DFT results

r2SCAN predicts that Sn3Ag8 in C2/m has a length of lattice vector a of 9.447 Å, a lattice parameter b of 4.250 Å and a unit-cell edge length c of 10.81 Å.